Calculations on the reaction Mo(cht)(CO)3 → Mo(cht)(CO)2* + CO (Mo(cht)(CO)3 = tricarbonyl(cycloheptatriene)molybdenum) on AlN(0001) with a mixed 3:1 NH2:NH3 termination, one group on every top Al atom (A = 1.00 nm² per cell) with ωB97M-V//r2SCAN+rVV10 (remark: r2SCAN+rVV10 missed its lab check on barriers; the polar slab has an unscreened field) yield an activation barrier relative to the adsorbed state of 1.61 eV and a TS energy relative to separated reactants of 0.84 eV.
Calculations on the reaction O-SiH3* + H2O → O-SiH2(OH)* + H2 (co-reactant's ligand exchange; following O-H* + SiH3(NiPr2) → O-SiH3* + HNiPr2; the grafted Si is bonded to one O of the surface) on OH-terminated α-cristobalite SiO2(101), 4.9 single SiOH/nm² (A = 1.63 nm² per surface cell) with transition-state theory on r2SCAN+rVV10 (remark: this method missed its lab check on barriers) yield a log10 of the gas-surface reaction rate in s⁻¹ per free site at a reactant gas pressure of 1 Torr and 100 °C of -6.0, a log10 of the gas-surface reaction rate in s⁻¹ per free site at a reactant gas pressure of 1 Torr and 200 °C of -4.8, a log10 of the gas-surface reaction rate in s⁻¹ per free site at a reactant gas pressure of 1 Torr and 300 °C of -4.0, a log10 of the gas-surface reaction rate in s⁻¹ per free site at a reactant gas pressure of 1 Torr and 400 °C of -3.5, a log10 of the rate coefficient in s⁻¹ for crossing the barrier out of the adsorbed state at 100 °C of -3.6 and a log10 of the rate coefficient in s⁻¹ for crossing the barrier out of the adsorbed state at 200 °C of -0.7.
Calculations on gaseous TaCl2 (name: tantalum dichloride) with binary-encounter-Bethe (BEB) theory on Hartree-Fock orbitals with an ωB97M-V threshold (remark: not checked against measurements; Hartree-Fock's electronic state may differ from DFT's; a ground state's spin is unsure) yield a total electron-impact ionization cross section Q_ion(10 eV) of 0.637 Å², a total electron-impact ionization cross section Q_ion(12 eV) of 1.26 Å², a total electron-impact ionization cross section Q_ion(15 eV) of 2.84 Å², a total electron-impact ionization cross section Q_ion(20 eV) of 5.81 Å², a total electron-impact ionization cross section Q_ion(30 eV) of 9.21 Å² and a total electron-impact ionization cross section Q_ion(50 eV) of 11.5 Å².
Calculations on an In atom (bonded to 5 O; 2.83 Å from the defect) at interstitial H (charge -1; as H on metal; nearest metals Ga at 1.5 Å, Ga at 2.7 Å, In at 2.8 Å, Ga at 3.0 Å and Ga at 3.0 Å) in amorphous In-Ga-Zn-O (In:Ga:Zn = 1:2:1) with LAK on r2SCAN geometries (remark: such values missed their lab check, which had only other elements; a learned potential made the glass; usually not the lowest form at this charge; includes a lasting rearrangement of the glass) yield a ¹¹⁵In nuclear quadrupole coupling constant (C_Q) of -232 MHz.
Calculations on a Ru atom (in C8H10O2Ru; bonded to 6 C, and to Ti of the surface) of the adsorbed product of the step Ru(dmbd)(CO)3 → Ru(dmbd)(CO)2* + CO* (dmbd = 2,3-dimethylbutadiene) on bare, unpassivated (100) TiN (coverage 0.86 × 10¹⁴ cm⁻²) with RPBE ΔSCF on r2SCAN+rVV10 geometries (remark: not checked against measurements; the product may have lower forms; less sure for a transition metal in a compound) yield a core-level Ru 3d5/2 binding-energy shift (relative to Ru bonded to 7 C in gaseous Ru(dmbd)(CO)3, after adding the adsorbate-free surface's work function) of -4.14 eV.
Calculations on an ordered monolayer of the carboxylic acid C5H10O2 (R-COOH → RCOO* + H*, R = butyl, H* on a surface anion) on pristine m-ZrO2(-111) (grafting density 2.25 molecules/nm², 1 per simulation cell) with optB88-vdW on rev-vdW-DF2 geometries (remark: this kind of calculation missed its lab check; such changes were mostly too negative) yield a WF shift vs. uncoated substrate (flat-band vacuum-level step) of -1.38 eV.
With r2SCAN meta-GGA, we obtain for a W atom occupying a Hf lattice site in monoclinic hafnium oxide (No. 14) (overall spin moment 1 μB when the defect charge is +1, 2 μB when it is 0) (remark: such energies were too low in their lab check) a vertical photoluminescence energy for electron capture at charge +1 of 0.88 eV and a Franck-Condon photoionization energy for electron release from charge 0 of 2.68 eV.
With r2SCAN+rVV10, we obtain for a metal-ferroelectric-metal stack of (001)-oriented P4mm PbTiO3 and Pt(001) electrodes at zero bias (TiO2-terminated film of 17 cation planes under -2% biaxial strain, fcc Pt electrodes coherently strained to the film, sharp interfaces, monodomain) (remark: the same calculation in HSE06 missed its lab check) an EC − EF at the interface that the polarisation points away from of 1.24 eV, an electron Schottky barrier height with polarization pointing toward the interface of 1.46 eV, a φBp at the interface where P points from the electrode into the film of 0.86 eV and a hole barrier height for polarization directed toward the interface of 0.64 eV.
Calculations on the gas-phase electron–Te(CF3)Cl collision process yielding the Te(CF3)⁺ fragment ion, a neutral Cl atom and 2 free electrons with ωB97M-V//ωB97X-D3(BJ) (remark: not checked against measurements) yield a 0 K thermochemical threshold energy of 11.82 eV.
With rev-vdW-DF2, we obtain for the reaction IrI2* → IrI* + I* on Al/Ir-terminated IrAl(110) (remark: this method missed its lab check) an activation energy from the adsorbed reactant of 0.64 eV.
With ωB97M-V//r2SCAN+rVV10, we obtain for the reaction [C5H7O2]* + TiCl4 → Cl* + [C5H7O2]TiCl3 at a full inhibitor layer of acetylacetone (enol) (bound by Hacac + NH2* → C5H7O2* + NH3; 3.4 per nm²), less one molecule per cell, on amorphous Si3N4 with 4.3×10¹⁴ cm⁻² NH2 and 4.3×10¹⁴ cm⁻² NH (A = 1.16 nm² per cell) (remark: not checked against measurements; its edge-sharing tetrahedra may be unusually reactive; one patch of a glass that a learned potential made; the slab has a lower form) a TS energy relative to separated reactants of 1.55 eV, an activation barrier relative to the adsorbed state of 2.61 eV, a ΔE_rxn (separated reactants → adsorbed products) of 0.02 eV and an overall reaction energy, separated reactants to separated products of -0.05 eV.
Calculations on an O atom (bonded to S, and to Si of the surface) of intact adsorbed SOCl2 on clean NiSi(010) (Pnma setting, b the shortest axis) (coverage 0.89 × 10¹⁴ cm⁻²) with r2SCAN+rVV10 (remark: the thin slab distorts; the surface is metastable, as it has a lower form; at best metastable, as a reacted form is lower) yield a d(O–S) of 1.58 Å, a r(O_ads–Si_surf) of 1.74 Å and a z − z(top heavy atom of the adsorbate-free surface) of 1.6 Å.
With RPBE//rev-vdW-DF2, we obtain for the reaction Ta(NH)Cl2* → TaNCl2* + H* on N-terminated ε-TaN(10-11) (remark: this method puts whole depositions too far uphill) a ΔEr (each adsorbed species calculated separately) of -0.67 eV.
Calculations on an unsupported w-ZnO(11-20) film (P6_3mc, 8 cation layers) (before adsorption) with one-shot HSE06 on r2SCAN+rVV10 orbitals and geometries (remark: this method missed its lab check; the k-mesh can miss a band edge) yield an ionisation energy from the bulk band edge (mean of both faces) of 7.33 eV.
With RPBE//r2SCAN+rVV10, we obtain for the reaction Si2H6(g) → SiH3* + SiH3* (dissociative adsorption) at neighbouring atoms of two dimers in one row (bare Si and bare Si) on otherwise H-passivated Si(001)-2×1 surface (A = 2.36 nm² per surface cell) (remark: r2SCAN+rVV10 missed its lab check on barriers) an Ea from the adsorbed state of 0.30 eV, a transition state energy with respect to the isolated reactants of 0.54 eV, a reverse barrier of 2.62 eV and an overall energy barrier (largest rise from any state to a later one) of 0.54 eV.
Calculations on an O atom (bonded to 2 In, 1 Ga and 1 Zn; 3.77 Å from the defect) at interstitial H (charge +1; as a hydroxyl; nearest metals Zn at 2.4 Å, Zn at 2.5 Å, Ga at 2.6 Å, In at 2.7 Å and In at 2.8 Å) in amorphous In-Ga-Zn-O (In:Ga:Zn = 4:2:3) with LAK on r2SCAN geometries (remark: such values missed their lab check; a learned potential made the glass) yield a ¹⁷O QCC (C_Q) of -3.01 MHz.